Simulation summary

| compound | system | method | remark | defect level (0/-1) above E_V of 4H-SiC [eV] |
|---|---|---|---|---|
| a Si dangling bond (backed by three C) with Al in place of the Si near the interface of SiO2 on the polar faces of 4H-SiC | 0.8 Å into the 4H-SiC from interface 1, the Si face, (0001), of 4H-SiC against SiO2 | TASK | one site in one model; one charge is only metastable; the same calculation in HSE06 missed its lab check | 3.50 |